Calculated properties

Sr2LaBiO6 in P4/mmm, tetragonal / PBEsol / calculated electronic band gap: 0.00 eV
Sn4SiC3 in Pmm2, orthorhombic / rVV10 / cell length a: 3.017 angstrom / b: 3.569 angstrom / lattice parameter c: 14.50 angstrom / mass per unit volume: 5.731 g/cm³ / avg. NN distance r_NN: 2.239 angstrom / shortest center-to-vertex distance in the Sn coordination polyhedron: 2.127 angstrom
ordered MoSSe0.75Te0.25 in P3m1, trigonal / LDA (remark: doubtful: the gap is so narrow that the bands may be inverted) / electron band mass: 0.60 m_0
ordered InP0.25As0.5Sb0.25 in Amm2, orthorhombic / SevenNet-l3i5+D3(BJ) (machine-learned potential) / E_form: -0.13 eV/atom